First-principles data

Q: What does r²SCAN give for ZnO (P63mc) with As on 1.39% of the Zn sites (5.9×10²⁰ cm⁻³) (periodic array of neutral dopants, at the undoped r2SCAN lattice, site symmetry m) (remark: not checked against measurements; another form is close in energy, and other methods may prefer it)?
A: The mean bond distance between the arsenic atom and its first neighbours is 2.041 Å, the min. NN distance of As is 1.843 Å, the longest As nearest-neighbor bond length is 2.625 Å, the As off-center displacement is 0.08 Å, the average bond length of the replaced host atom before doping is 1.973 Å and the mean linear eigenstrain of the cell is 0.163 %.

Q: What does r²SCAN give for heavily doped InP (F-43m) with 3.12% substitution of P by As ([As] = 6.1×10²⁰ cm⁻³) (periodic array of neutral dopants, at the undoped r2SCAN+rVV10 lattice, site symmetry -43m) (remark: not checked against measurements)?
A: The mean bond distance between the arsenic atom and its first neighbours is 2.608 Å, the As off-center displacement is 0.00 Å and the average bond length of the replaced host atom before doping is 2.549 Å.